According to r2SCAN+rVV10, the band of the antisymmetric deformation of CH3 bonded to In (4 modes per cell) at the reacting site after the step Hf-O-H* + InMe3 → Hf-O-InMe2* + CH4 (earlier: HfCl4 binds at O-H and loses Cl as HCl, then H2O replaces the grafted group's Cl with OH, releasing HCl (three times)) on α-cristobalite SiO2(101) surface with 4.9 single silanol groups per nm² (simulation cell of 1.6 nm²) (remark: such values missed their lab check in r2SCAN+rVV10; the product may have lower forms) has an intensity-weighted average harmonic wavenumber of 1446 1/cm and a harmonic frequency with H replaced by D of 1047 1/cm.